According to rev-vdW-DF2, the sublimation InBr3(s) → InBr3(g) (layered structure, space group C2/m, 2 formula units per primitive cell) (remark: this method missed its lab check on differences between like compounds; probably too high, as the crystal has no thermal expansion or disorder; the volume may be wrong, to judge by measurements) has a ΔS_subl (T = 298 K, P = 1 bar) of 196 J/(mol K). According to rev-vdW-DF2, solid C8H12Si (SMILES C=C[Si](C=C)(C=C)C=C) (molecular crystal, orthorhombic, Pbca, Z = 8) (remark: this method missed its lab check on differences between like compounds; probably too high, as the crystal has no thermal expansion or disorder) has a ΔS_subl (T = 298 K, P = 1 bar) of 204 J/(mol K). According to rev-vdW-DF2, solid Ni(C4H11NO)(acac)2 (C4H11NO has SMILES CN(C)CCO) (molecular crystal, space group P-1, Z = 2 in the primitive cell) (remark: this method missed its lab check on differences between like compounds; probably too high, as the crystal has no thermal expansion or disorder) has a ΔS_subl (T = 298 K, P = 1 bar) of 277 J/(mol K). At the rev-vdW-DF2 level, solid Ni(C12H28NP2Te)2 (C12H28NP2Te has SMILES CC(C)P(N=P([Te-])(C(C)C)C(C)C)C(C)C) (molecular crystal, space group P-1, 1 formula unit per primitive cell) (remark: this method missed its lab check on differences between like compounds; probably too high, as the crystal has no thermal expansion or disorder) shows a ΔS_subl (T = 298 K, P = 1 bar) of 305 J/(mol K).